Simulation summary

[DFT-r2SCAN] Be2NiCo [No. 123]: r2SCAN square-wire resistivity ρ (w = 8 nm, T = 300 K, any SOC correction included) = 16.5 μΩ·cm, Drude relaxation time at 300 K (r2SCAN, with any spin-orbit correction) = 24.6 fs, phonon-limited resistivity at 77 K from the Ziman formula (r2SCAN, including any spin-orbit correction) = 0.53 μΩ·cm, r2SCAN plasma energy including any spin-orbit correction = 5.53 eV, phonon-limited TCR at 300 K (r2SCAN, including any SOC correction) = 0.427 % per K, r2SCAN electrical resistivity anisotropy ratio (max/min, including any SOC correction) = 1.20
[r²SCAN+rVV10] nitrogen trifluoride [No. 147], (12-32) facet (remark: perhaps lowered by a distortion): surface energy σ = 0.07 J/m²
[HSE06 with spin-orbit coupling where it matters, at 300 K] MgSe [P63/mmc]: density of states effective mass for electrons mde with the HSE06 hybrid functional = 0.99 m0
[DFT-HSE06] GaCuSiP2S [No. 144]: Nv*K* (electrons, HSE06) = 6.2, HSE06 conduction-band effective mass in the light-mass direction = 0.35 m0, effective mass m* of electrons along the axis of largest mass from the HSE06 hybrid functional = 0.43 m0, smallest HSE06-calculated vertical energy difference between the electron band and the next band near the CB edge = 0.12 eV, assured electron complexity factor (HSE06) = 1.8, assured conduction-band density of states effective mass at the HSE06 level = 0.56 m0